{"compound": "orthorhombic BaGa2Se4", "space_group": "No. 66", "method": "G0W0 with spin-orbit coupling", "theoretical band gap [eV]": 3.28}
{"compound": "GaAl2N3", "space_group": "Cm", "system": "(101) surface", "method": "band alignment in G0W0 (on r²SCAN's bands)", "G0W0 electron affinity [eV]": 2.09, "conduction-band margin for H₂ generation at pH 7 from one-shot GW [eV]": 1.94, "depth of the G₀W₀ valence band maximum below the water oxidation level at pH 7 [eV]": 2.11, "G₀W₀ minimum band-edge margin for overall water splitting at neutral pH on the lowest-energy surface [eV]": 1.94}
{"compound": "tetragonal BaPd2PbAs", "space_group": "No. 129", "system": "(100) surface plane", "method": "r²SCAN", "work function [eV]": 3.56}
{"compound": "orthorhombic Sc5As2S", "space_group": "No. 62", "method": "r²SCAN", "rigidity modulus [GPa]": 53, "elastic modulus (E) [GPa]": 134}
{"compound": "monoclinic Zn7Ni8CrO16", "space_group": "No. 12", "method": "r²SCAN+U", "ρ [g/cm³]": 6.74, "energy relative to competing phases [meV/atom]": 111}
{"compound": "monoclinic In23Se28", "space_group": "No. 8", "method": "r²SCAN+rVV10", "elongation ratio of the Wulff shape": 1.04, "equilibrium morphology flatness": 1.29, "fraction of the Wulff shape covered by the predominant {hkl} family [%]": 26, "mean surface energy of the equilibrium morphology [J/m^2]": 0.41, "formation energy at a particle size of 5 nm [eV per atom]": -0.554, "sphericity of the Wulff shape": 0.90}
{"compound": "Ca2MgSi2O7", "space_group": "P-421m", "method": "HSE", "theoretical Eg (direct) [eV]": 6.78}
{"compound": "orthorhombic CeMg2Rh", "space_group": "No. 63", "method": "r²SCAN", "E_f [eV per atom]": -0.44}
{"compound": "CuPt-ordered GaAlAs2", "space_group": "No. 160", "method": "GGA-PBEsol", "theoretical Eg (direct) [eV]": 0.82, "theoretical band gap including spin-orbit coupling [eV]": 0.71}
{"compound": "orthorhombic Ge2SeS", "space_group": "No. 26", "system": "Sb-on-Se substitution", "method": "the study of a defect (r²SCAN+rVV10, against HSE06's band edges)", "defect formation energy for a midgap Fermi level, minimized over the allowed atomic chemical potentials [eV]": 0.83}
{"compound": "wolframite-type ScNbO4", "space_group": "No. 13", "method": "r²SCAN", "band gap temperature coefficient near 300 K at fixed lattice (r2SCAN phonons) [meV/K]": -0.625}
{"compound": "tetragonal Ga2GeTe", "space_group": "No. 122", "system": "(110) surface plane", "method": "r²SCAN", "remark": "on (110), next to Ga and Ge", "adsorption energy ΔE_ads of H2 dissociated into neighboring fragments, calculated with r2SCAN [eV]": -0.69}
{"compound": "hexagonal Ca3SbBO3", "space_group": "No. 194", "method": "r²SCAN", "E_f [eV per atom]": -2.60}
{"compound": "Bi15AuGe16Te48", "space_group": "C2", "method": "HSE", "theoretical band gap [eV]": 0.35}
{"compound": "rutile (TiO2)", "system": "Ni at an interstitial site", "method": "r²SCAN", "remark": "may include the filling of a band", "binding energy Eb of one inserted Ni atom [eV]": -2.00}
{"compound": "monoclinic HgCd2Te3", "space_group": "No. 9", "method": "r²SCAN", "ρ [g/cm³]": 6.33, "energy relative to competing phases [meV/atom]": 4, "cohesive energy [eV per atom]": 2.01}